First-principles data

HSE predicts that polar o-Hf₀.₅Zr₀.₅O₂ co-doped with cation-site Nb (12.5%) and anion-site N (6.25%) (stress-free, one quasi-random Hf14Zr14Nb4O60N4 cell) has a mean strain-clamped static permittivity, electronic plus ionic of 25.5, a low-frequency dielectric constant along [100], the long axis, at constant strain of 21.3, a clamped static relative permittivity along b of 27.3 and an ε_c at fixed strain (static, polar axis) of 28.0.
r2SCAN+rVV10 predicts that P21/c-phase ZrO₂ with 6.25% of the cation sites taken by Ga and 3.12% of the anion sites taken by F (stress-free, one quasi-random Zr30Ga2O62F2 cell) has a mean strain-clamped static permittivity, electronic plus ionic of 19.1, a minimum principal value of the static relative permittivity tensor at fixed strain of 15.9, a middle principal static relative permittivity at fixed strain of 20.3 and a largest principal static dielectric constant at fixed strain of 21.1.
r2SCAN+rVV10 predicts that tetragonal (P42/nmc) HfO₂ doped with 3.12 at.% Si (cation basis) (stress-free, one quasi-random Hf31SiO64 cell) (remark: this method missed its lab check; the cell is held, and may deform if free; functionals disagree widely) has a mean strain-clamped static permittivity, electronic plus ionic of 67.8, a minimum principal value of the static relative permittivity tensor at fixed strain of 18.1, a middle principal static relative permittivity at fixed strain of 91.2 and a largest principal static dielectric constant at fixed strain of 94.1.
r2SCAN+rVV10 predicts that the P21/c monoclinic phase of HfO₂ with Sr dopants at 6.25% of cation sites and charge-neutralizing O vacancies at 3.12% of sites (clamped to the polar phase's (001) plane at 0% biaxial strain, in its own lowest orientation, one quasi-random Hf30Sr2O62 cell) (remark: not checked against measurements) has a mean strain-clamped static permittivity, electronic plus ionic of 18.0, a static permittivity normal to the film at fixed strain, with its long axis along the film's normal and its twofold axis in the film's plane of 15.5, a direction-averaged optical permittivity of 4.50, a minimum principal value of the static relative permittivity tensor at fixed strain of 15.0, a middle principal static relative permittivity at fixed strain of 18.4 and a largest principal static dielectric constant at fixed strain of 20.6.
r2SCAN+rVV10 predicts that Pca2_1 ZrO₂:Al with 6.25% Al on the cation sublattice and 1.56% compensating plus 3.12% uncompensated V_O on the O sublattice (stress-free, one quasi-random Zr30Al2O61 cell) (remark: not checked against measurements) has a mean strain-clamped static permittivity, electronic plus ionic of 25.9, a direction-averaged optical permittivity of 5.41, a low-frequency dielectric constant along [100], the long axis, at constant strain of 21.2, a clamped static relative permittivity along b of 27.3 and an ε_c at fixed strain (static, polar axis) of 29.2.
GGA-PBEsol gives polar orthorhombic (Pca21) Hf₀.₅Zr₀.₅O₂ with Ce on 6.25% of the cation sites ((001) film at -2% biaxial strain, one quasi-random Hf15Zr15Ce2O64 cell) (remark: not checked against measurements) a mean strain-clamped static permittivity, electronic plus ionic of 23.9, a low-frequency dielectric constant along the growth direction at constant strain of 25.7, a direction-averaged optical permittivity of 5.50, a low-frequency dielectric constant along [100], the long axis, at constant strain of 20.9, a clamped static relative permittivity along b of 25.2 and an ε_c at fixed strain (static, polar axis) of 25.7.
HSE gives Pca2_1 ZrO₂:(Ga,Sc) with 6.25% Ga and 6.25% Sc on the cation sublattice and 3.12% charge-compensating V_O on the O sublattice (stress-free, one quasi-random Zr28Ga2Sc2O62 cell) (remark: the polar phase is strongly distorted; linear only in small fields) a mean strain-clamped static permittivity, electronic plus ionic of 30.8, a low-frequency dielectric constant along [100], the long axis, at constant strain of 20.3, a clamped static relative permittivity along b of 30.0 and an ε_c at fixed strain (static, polar axis) of 42.2.
r2SCAN+rVV10 gives tetragonal (P42/nmc) HfO2 with Ce on 6.25% of the cation sites (stress-free, one quasi-random Hf30Ce2O64 cell) (remark: this method missed its lab check; functionals disagree widely) a mean strain-clamped static permittivity, electronic plus ionic of 73.6, a minimum principal value of the static relative permittivity tensor at fixed strain of 18.4, a middle principal static relative permittivity at fixed strain of 98.5 and a largest principal static dielectric constant at fixed strain of 103.9.
r2SCAN+rVV10 predicts that the P21/c monoclinic phase of HfO₂ with Al dopants at 12.5% of cation sites and charge-neutralizing O vacancies at 3.12% of sites (clamped to the polar phase's (111) plane at -2% biaxial strain, in its own lowest orientation, one quasi-random Hf28Al4O62 cell) (remark: not checked against measurements) has a mean strain-clamped static permittivity, electronic plus ionic of 18.4, a low-frequency clamped dielectric constant normal to the film, long axis at about 55° and twofold axis at about 55° to the normal, normal within its acute angle of 17.9, a direction-averaged optical permittivity of 4.37, a minimum principal value of the static relative permittivity tensor at fixed strain of 13.9, a middle principal static relative permittivity at fixed strain of 18.7 and a largest principal static dielectric constant at fixed strain of 22.7.
HSE gives tetragonal (P42/nmc) Hf0.5Zr0.5O2 with La on 6.25% of the cation sites and Ta on 6.25% of the cation sites (stress-free, one quasi-random Hf14Zr14La2Ta2O64 cell) (remark: the same calculation in r2SCAN+rVV10 missed its lab check) a mean strain-clamped static permittivity, electronic plus ionic of 51.9, a minimum principal value of the static relative permittivity tensor at fixed strain of 22.2, a middle principal static relative permittivity at fixed strain of 61.7 and a largest principal static dielectric constant at fixed strain of 71.7.
LDA predicts that monoclinic HfO₂ (P21/c) alloyed with Y and Ta at 6.25% and 6.25% of the metal sites, respectively (clamped to the polar phase's (001) plane at 0% biaxial strain, in its own lowest orientation, one quasi-random Hf28Y2Ta2O64 cell) (remark: not checked against measurements) has a mean strain-clamped static permittivity, electronic plus ionic of 17.9, a static permittivity normal to the film at fixed strain, with its long axis along the film's normal and its twofold axis in the film's plane of 14.8, a direction-averaged optical permittivity of 5.04, a minimum principal value of the static relative permittivity tensor at fixed strain of 14.5, a middle principal static relative permittivity at fixed strain of 19.1 and a largest principal static dielectric constant at fixed strain of 20.1.
r2SCAN+rVV10 predicts that Hf₀.₇₅Zr₀.₂₅O₂:Sr (Pca2₁, 3.12% cation-site substitution, 1.56% of O sites vacant for charge balance) (stress-free, one quasi-random Hf23Zr8SrO63 cell) has a mean strain-clamped static permittivity, electronic plus ionic of 22.0, a low-frequency dielectric constant along [100], the long axis, at constant strain of 19.6, a clamped static relative permittivity along b of 23.1 and an ε_c at fixed strain (static, polar axis) of 23.3.
r²SCAN gives ZrO₂:Mg (Pca2₁, 3.12% cation-site substitution, 1.56% of O sites vacant for charge balance) ((111) film at -1% biaxial strain, one quasi-random Zr31MgO63 cell) (remark: not checked against measurements) a mean strain-clamped static permittivity, electronic plus ionic of 25.0, a low-frequency dielectric constant along the growth direction at constant strain of 26.1, a direction-averaged optical permittivity of 4.96, a low-frequency dielectric constant along [100], the long axis, at constant strain of 21.1, a clamped static relative permittivity along b of 26.3 and an ε_c at fixed strain (static, polar axis) of 27.7.
GGA-PBEsol predicts that polar orthorhombic (Pca21) ZrO₂ with Ti on 12.5% of the cation sites ((111) film at -2% biaxial strain, one quasi-random Zr28Ti4O64 cell) (remark: not checked against measurements) has a mean strain-clamped static permittivity, electronic plus ionic of 28.4, a low-frequency dielectric constant along the growth direction at constant strain of 30.2, a direction-averaged optical permittivity of 5.80, a low-frequency dielectric constant along [100], the long axis, at constant strain of 24.4, a clamped static relative permittivity along b of 30.4 and an ε_c at fixed strain (static, polar axis) of 30.4.
GGA-PBEsol gives the P21/c monoclinic phase of ZrO₂ with Y dopants at 6.25% of cation sites and charge-neutralizing O vacancies at 1.56% of sites (clamped to the polar phase's (001) plane at +2% biaxial strain, in its own lowest orientation, one quasi-random Zr30Y2O63 cell) (remark: not checked against measurements) a mean strain-clamped static permittivity, electronic plus ionic of 20.1, an out-of-plane static dielectric constant at constant strain, long and twofold axes lying in the film plane of 22.5, a direction-averaged optical permittivity of 5.18, a minimum principal value of the static relative permittivity tensor at fixed strain of 17.4, a middle principal static relative permittivity at fixed strain of 20.4 and a largest principal static dielectric constant at fixed strain of 22.5.
r2SCAN+rVV10 gives the P21/c monoclinic phase of ZrO₂ with Gd dopants at 6.25% of cation sites and charge-neutralizing O vacancies at 1.56% of sites (clamped to the polar phase's (001) plane at 0% biaxial strain, in its own lowest orientation, one quasi-random Zr30Gd2O63 cell) (remark: not checked against measurements) a mean strain-clamped static permittivity, electronic plus ionic of 19.4, a static permittivity normal to the film at fixed strain, with its long axis along the film's normal and its twofold axis in the film's plane of 16.5, a direction-averaged optical permittivity of 4.82, a minimum principal value of the static relative permittivity tensor at fixed strain of 16.2, a middle principal static relative permittivity at fixed strain of 20.5 and a largest principal static dielectric constant at fixed strain of 21.4.
LDA gives a perovskite cell of 8 SrTiO₃ units with 2 of its titanium atoms replaced by tin (one quasi-random cell, stress-free, space group Cmc21, pseudocubic axes a ≤ b ≤ c, single domain at 0 K and fixed strain) (remark: the same calculation in r2SCAN+rVV10 missed its lab check; functionals disagree over twofold along one direction; the cell is polar, so this may be a frozen ferroelectric's response; omits the quantum motion that keeps real SrTiO3 non-polar) an average static permittivity ⟨ε_s⟩ of 168, a static relative permittivity along the a axis of 95.3, a static permittivity in the b direction of 205 and a static permittivity ε_c of 205.
r2SCAN+rVV10 gives tetragonal (P42/nmc) Hf0.25Zr0.75O2 with Ba on 6.25% of the cation sites and compensating vacancies on 3.12% of the O sites (stress-free, one quasi-random Zr23Hf7Ba2O62 cell) (remark: this method missed its lab check; the tetragonal cell is distorted, and is tetragonal only on average; linear only in small fields) a mean strain-clamped static permittivity, electronic plus ionic of 35.8, a minimum principal value of the static relative permittivity tensor at fixed strain of 29.0, a middle principal static relative permittivity at fixed strain of 34.9 and a largest principal static dielectric constant at fixed strain of 43.7.
LDA gives ZrO₂ in the tetragonal P42/nmc phase with 6.25% lanthanum and 3.12% tungsten substitution on the cation sublattice (stress-free, one quasi-random Zr29La2WO64 cell) (remark: the same calculation in r2SCAN+rVV10 missed its lab check) a mean strain-clamped static permittivity, electronic plus ionic of 38.8, a minimum principal value of the static relative permittivity tensor at fixed strain of 23.8, a middle principal static relative permittivity at fixed strain of 45.4 and a largest principal static dielectric constant at fixed strain of 47.1.
r2SCAN+rVV10 with PBEsol's Born charges and ε∞ gives Er/F co-substituted rutile TiO₂ (1 Ti-site Er and 1 O-site F per 8 f.u.) (lowest arrangement found, stress-free, space group Cm, the ideal rutile cell's axes a ≤ b, single domain at 0 K and fixed strain) (remark: this method missed its lab check; the cell is polar, so this may be a frozen ferroelectric's response; undoped rutile TiO2 comes out much too soft) an average static permittivity ⟨ε_s⟩ of 81.7, a static relative permittivity along the a axis of 86.7, a static permittivity in the b direction of 86.7 and a static permittivity ε_c of 71.8.
r2SCAN+rVV10 predicts that t-phase (P42/nmc) ZrO₂ with Mo dopants on 12.5% and compensating vacancies on 6.25% of the cation sublattice (stress-free, one quasi-random Zr26Mo4O64 cell) (remark: this method missed its lab check; the tetragonal cell is distorted, and is tetragonal only on average) has a mean strain-clamped static permittivity, electronic plus ionic of 33.7, a minimum principal value of the static relative permittivity tensor at fixed strain of 25.9, a middle principal static relative permittivity at fixed strain of 35.0 and a largest principal static dielectric constant at fixed strain of 40.1.
GGA-PBEsol predicts that the P21/c monoclinic phase of HfO₂ with Ca dopants at 3.12% of cation sites and charge-neutralizing O vacancies at 1.56% of sites (clamped to the polar phase's (111) plane at +1% biaxial strain, in its own lowest orientation, one quasi-random Hf31CaO63 cell) (remark: not checked against measurements) has a mean strain-clamped static permittivity, electronic plus ionic of 19.0, a zero-frequency out-of-plane permittivity, strain-clamped, with long axis roughly 55° and twofold axis roughly 55° from the film normal and the normal in the obtuse monoclinic angle of 20.6, a direction-averaged optical permittivity of 5.07, a minimum principal value of the static relative permittivity tensor at fixed strain of 16.3, a middle principal static relative permittivity at fixed strain of 19.7 and a largest principal static dielectric constant at fixed strain of 20.9.
r²SCAN gives HfO₂:Al (Pca2₁, 6.25% cation-site substitution, 1.56% of O sites vacant for charge balance) (stress-free, one quasi-random Hf30Al2O63 cell) a mean strain-clamped static permittivity, electronic plus ionic of 23.3, a low-frequency dielectric constant along [100], the long axis, at constant strain of 19.3, a clamped static relative permittivity along b of 24.3 and an ε_c at fixed strain (static, polar axis) of 26.2.
r²SCAN predicts that monoclinic ZrO₂ (P21/c) alloyed with Y and Nb at 12.5% and 12.5% of the metal sites, respectively (stress-free, one quasi-random Zr24Y4Nb4O64 cell) has a mean strain-clamped static permittivity, electronic plus ionic of 21.5, a minimum principal value of the static relative permittivity tensor at fixed strain of 17.3, a middle principal static relative permittivity at fixed strain of 22.6 and a largest principal static dielectric constant at fixed strain of 24.8.
LDA gives Hf₀.₅Zr₀.₅O₂:Cr (Pca2₁, 12.5% cation-site substitution, 3.12% of O sites vacant for charge balance) (stress-free, one quasi-random Hf14Zr14Cr4O62 cell) a mean strain-clamped static permittivity, electronic plus ionic of 23.1, a low-frequency dielectric constant along [100], the long axis, at constant strain of 19.9, a clamped static relative permittivity along b of 23.9 and an ε_c at fixed strain (static, polar axis) of 25.6.
r2SCAN+rVV10 gives monoclinic HfO₂ (P21/c) alloyed with Ca and Nb at 3.12% and 6.25% of the metal sites, respectively (stress-free, one quasi-random Hf29Nb2CaO64 cell) a mean strain-clamped static permittivity, electronic plus ionic of 18.2, a minimum principal value of the static relative permittivity tensor at fixed strain of 14.7, a middle principal static relative permittivity at fixed strain of 19.2 and a largest principal static dielectric constant at fixed strain of 20.9.
r2SCAN+rVV10 predicts that HfO₂:Gd (Pca2₁, 6.25% cation-site substitution, 1.56% of O sites vacant for charge balance) ((001) film at -3% biaxial strain, one quasi-random Hf30Gd2O63 cell) (remark: not checked against measurements) has a mean strain-clamped static permittivity, electronic plus ionic of 19.8, a low-frequency dielectric constant along the growth direction at constant strain of 22.1, a direction-averaged optical permittivity of 4.72, a low-frequency dielectric constant along [100], the long axis, at constant strain of 17.2, a clamped static relative permittivity along b of 20.0 and an ε_c at fixed strain (static, polar axis) of 22.1.
r2SCAN+rVV10 predicts that tetragonal ZrO₂ (P42/nmc) whose O sites are 3.12% vacant, uncompensated (clamped to the polar phase's (001) plane at +2% biaxial strain, in its own lowest orientation, Zr32O62 cell) (remark: this method missed its lab check; the cell is held, and may deform if free; the atoms moved further after the cell was relaxed, which leaves some stress) has a mean strain-clamped static permittivity, electronic plus ionic of 77.7, a static ε_zz at fixed strain, z along the film normal and the fourfold axis normal to z of 93.0, a minimum principal value of the static relative permittivity tensor at fixed strain of 17.7, a middle principal static relative permittivity at fixed strain of 70.0 and a largest principal static dielectric constant at fixed strain of 145.5.
GGA-PBEsol predicts that tetragonal (P42/nmc) HfO2 with Ba on 3.12% of the cation sites and Nb on 6.25% of the cation sites (stress-free, one quasi-random Hf29Nb2BaO64 cell) (remark: the same calculation in r2SCAN+rVV10 missed its lab check; the tetragonal cell is distorted, and is tetragonal only on average) has a mean strain-clamped static permittivity, electronic plus ionic of 32.8, a minimum principal value of the static relative permittivity tensor at fixed strain of 24.3, a middle principal static relative permittivity at fixed strain of 33.9 and a largest principal static dielectric constant at fixed strain of 40.2.
r2SCAN+rVV10 with PBEsol's Born charges and ε∞ predicts that perovskite BaTiO3 with 1 Ba vacancy and 1 O vacancy in 8 formula units (lowest arrangement found, stress-free, space group Cm, pseudocubic axes a ≤ b ≤ c, single domain at 0 K and fixed strain) (remark: this method missed its lab check; the cell is polar, so this may be a frozen ferroelectric's response) has an average static permittivity ⟨ε_s⟩ of 58.4, a static relative permittivity along the a axis of 76.8, a static permittivity in the b direction of 76.8 and a static permittivity ε_c of 21.6.
LDA gives tetragonal P42/nmc HfO₂ with Mg substituting 3.12% of the cation sites and charge-compensating vacancies on 1.56% of the O sites (clamped to the polar phase's (001) plane at -3% biaxial strain, in its own lowest orientation, one quasi-random Hf31MgO63 cell) (remark: the same calculation in r2SCAN+rVV10 missed its lab check; the tetragonal cell is distorted, and is tetragonal only on average) a mean strain-clamped static permittivity, electronic plus ionic of 27.2, a static ε_zz at fixed strain (z along both the film normal and the fourfold axis) of 19.5, a minimum principal value of the static relative permittivity tensor at fixed strain of 19.4, a middle principal static relative permittivity at fixed strain of 25.7 and a largest principal static dielectric constant at fixed strain of 36.5.
HSE gives Sc/F co-substituted tetragonal Hf₀.₅Zr₀.₅O₂ of space group P42/nmc, with Sc on 6.25% of cation sites and F on 3.12% of anion sites (stress-free, one quasi-random Hf15Zr15Sc2O62F2 cell) (remark: the same calculation in r2SCAN+rVV10 missed its lab check; the cell is held, and may deform if free) a mean strain-clamped static permittivity, electronic plus ionic of 61.5, a minimum principal value of the static relative permittivity tensor at fixed strain of 18.7, a middle principal static relative permittivity at fixed strain of 64.7 and a largest principal static dielectric constant at fixed strain of 101.0.